{"formula": "Fe3Pt2Ni", "sg": "P4/mmm", "case": "(110) slab, 5.6 Å film", "xc": "HSE", "electronic density of states near the Fermi level (within about 0.2 eV) [states/eV per atom]": 0.373, "near-EF spin polarization [%]": -52.12, "maximum local spin moment [μB]": 3.536}
{"formula": "epsilon-Cu3Sn", "sg": "Pmmn", "case": "(001) surface, 9.6 Å film", "xc": "GGA-PBEsol", "electronic density of states near the Fermi level (within about 0.2 eV) [states/eV per atom]": 0.383}
{"formula": "Mg3ZnAl3Ge2", "sg": "P-62m", "case": "(10-10) slab, 11.7 Å film", "xc": "GGA-PBEsol", "remark": "doubtful", "electronic density of states near the Fermi level (within about 0.2 eV) [states/eV per atom]": 0.288}
{"formula": "Au2AgZn4", "sg": "R-3m", "xc": "HSEsol", "electronic density of states near the Fermi level (within about 0.2 eV) [states/eV per atom]": 0.227}
{"formula": "Sc3GeS2", "sg": "P-3m1", "case": "(11-20) slab, 7.4 Å film", "xc": "HSE12+SOC", "electronic density of states near the Fermi level (within about 0.2 eV) [states/eV per atom]": 0.324}
{"formula": "IrPdGe2", "sg": "Pmn21", "case": "(100) slab, 7.3 Å film", "xc": "OFR2", "electronic density of states near the Fermi level (within about 0.2 eV) [states/eV per atom]": 0.511}
{"formula": "TiVAl2", "sg": "P4/mmm", "case": "(110) surface, 3.8 Å film", "xc": "TM", "electronic density of states near the Fermi level (within about 0.2 eV) [states/eV per atom]": 0.624, "near-EF spin polarization [%]": -23.19, "maximum local spin moment [μB]": 0.645}
{"formula": "Ni4Zn", "sg": "R-3m", "case": "(10-11) slab, 4.3 Å film", "xc": "HSE", "remark": "doubtful: the cells may be in different spin or electronic states, so their differences needn't come from the stated change", "electronic density of states near the Fermi level (within about 0.2 eV) [states/eV per atom]": 0.238, "near-EF spin polarization [%]": 0.61, "maximum local spin moment [μB]": 1.074}
{"formula": "TiNbRu2", "sg": "P4/mmm", "case": "(110) slab, 6.5 Å film", "xc": "HSE", "remark": "doubtful", "electronic density of states near the Fermi level (within about 0.2 eV) [states/eV per atom]": 0.599}
{"formula": "CoNbGe2", "sg": "P4/nmm", "case": "(101) slab, 13.5 Å film", "xc": "HSE", "electronic density of states near the Fermi level (within about 0.2 eV) [states/eV per atom]": 0.373}
{"formula": "Mg2B", "sg": "C2/m", "case": "(100) surface, 10.8 Å film", "xc": "HSE", "electronic density of states near the Fermi level (within about 0.2 eV) [states/eV per atom]": 0.234}
{"formula": "Au2AgIn", "sg": "I-4m2", "case": "(100) slab, 4.1 Å film", "xc": "GGA-PBEsol", "remark": "doubtful", "electronic density of states near the Fermi level (within about 0.2 eV) [states/eV per atom]": 0.253}
{"formula": "Hf2VS4Te2", "sg": "C2/m", "xc": "HSE06+D3(BJ)", "remark": "doubtful", "electronic density of states near the Fermi level (within about 0.2 eV) [states/eV per atom]": 0.191}
{"formula": "MgPd2As", "case": "(001) film, about 8 Å thick (on the ordered crystal's own axes)", "xc": "v2-sregTM", "electronic density of states near the Fermi level (within about 0.2 eV) [states/eV per atom]": 0.466}
{"formula": "Cs2TaBr2I4", "sg": "C2/m", "xc": "GGA-PBEsol", "electronic density of states near the Fermi level (within about 0.2 eV) [states/eV per atom]": 0.944}
{"formula": "BaMgCu2", "sg": "R-3m", "case": "(11-20) slab, 9.0 Å film", "xc": "HSE", "electronic density of states near the Fermi level (within about 0.2 eV) [states/eV per atom]": 0.458}